Calculated properties

[HSE06 hybrid DFT] InSc2N3 in P3m1, (11-20) surface, 3.4 Å film: electron affinity χ = 2.2 eV
[HSE06+D3(BJ)] Te, (10-11) film, about 10 Å thick, with S for the outermost Te: electron affinity χ = 5.1 eV
[DFT-LDA] monoclinic ZrO2 in P21/c, (010) surface, 7.9 Å film: electron affinity χ = 1.4 eV; vs measured: ZrO2 (phase not stated): electron affinity = 2.5 eV
[DFT (PBEsol)] ordered PbS0.5Se0.5(110) surface in P4/mmm, tetragonal, 6.0-Å-thick slab: electron affinity χ = 3.1 eV